When Pt$_{\mathrm{Al}}$ in Al$_4$Sb$_3$As (space group P-43m) (atomically ordered alloy) is calculated with r2SCAN+rVV10 (remark: this charge state isn't settled), the distance from the Pt atom to its nearest neighbour, As (charge -1) is 2.45 Å and the displacement of the Pt atom from the lattice site (charge -1) is 0.19 Å.